Calculated properties

An O atom (bonded to 1 B at 1.36 Å and 1 Si at 1.70 Å with an angle of 135°; bonded to the added B; 0.2 Å into the Si from the interface) at a Si dangling bond (backed by two Si and one O) with B in place of the Si (charge 0; 0.9 Å into the Si from the interface) in a stack of HfO2/Si(001) was studied in HSE06 ΔSCF (remark: atoms' shifts narrowly missed their lab check; one small model of the interface), where its core-level O 1s binding-energy shift (relative to the same atom without the defect) equals 0.38 eV.

the reaction CO* → C* + O* on Mo(110) precovered with 2.3 acac per nm² (1.75 nm² cell, acac: acetylacetonate) was studied in rev-vdW-DF2 (remark: this method missed its lab check on clean surfaces' barriers; the layer has a lower arrangement that the search missed; the clean surface's cell may differ in width), where its energy of the transition state less that on the clean surface, both relative to the gas equals -0.06 eV.

Tin diffusion via vacancies in Al3Ru2 (I4/mmm, No. 139) (starting from Sn_Ru + V_Ru, lowest-energy pair with Sn moved to the Al site) was studied in r²SCAN, where its Bader charge of Sn (at the transition state) equals -0.95 e, its magnetic moment of Sn (at the transition state) equals 0 μB, its relaxation volume (at the transition state) equals 14.6 Å³, its shortest Sn-Al distance (at the transition state) equals 2.72 Å and its shortest Sn-Ru distance (at the transition state) equals 2.83 Å.

Within GGA-PBEsol, the ledge along [010] on the (100)-oriented surface of nickel (Ni) (Fm-3m, No. 225) (non-reconstructed (701) vicinal slab, 1 ML step height, 12.1 Å terrace width) is found to have a lowering of the step energy by relaxation (per period) of 61 meV, a number of missing neighbours per period (within 2.94 Å, beyond the terraces') of 2, a step period of 3.46 Å and a step height of 1.73 Å.

Within r²SCAN+rVV10, one Re atom on free-standing monolayer 1T-HfS2 with one S vacancy in the upper face (remark: not checked against measurements) is found to have a barrier to pass through the sheet from where it lands (from above) of 1.65 eV and a barrier to pass through the sheet from where it lands (from below) of 2.09 eV.

Within optB86b-vdW, a bilayer of GaSe-type Ga2SSe (S-Ga-Ga-Se from the bottom) on H-MoTe2 in AbA CaaC stacking (stacking listed bottom to top, anions in uppercase, layers strained to a common in-plane lattice constant) (remark: not checked against measurements) is found to have a valence band maximum relative to the vacuum above of -4.848 eV and a conduction band minimum relative to the vacuum above of -3.878 eV.

SiH2Cl2 on the SrO-terminated, hydroxylated tetragonal SrTiO3(001) surface (3.3 nm⁻² OH bridging two Sr atoms, 3.3 nm⁻² lattice OH) (coverage 0.83 per nm², reacted: split into SiH2Cl (on O and Sr) and Cl (on Sr), 1 Si-Cl bond opened) was studied in rev-vdW-DF2//r²SCAN+rVV10 (remark: not checked against measurements; the real surface's reconstruction is left out; the surface is metastable, as it has a lower form; other products may be lower), where its reactive adsorption energy from the gas (negative if exothermic) equals -2.29 eV.

Within r²SCAN+rVV10 on r²SCAN geometries, interstitially incorporated Rh in amorphous La2Si2O7 (charge state +1, averaged over cells) (remark: not checked against measurements; a learned potential made the glass) is found to have a barrier to migrate 10 Å from its lowest site of 2.45 eV.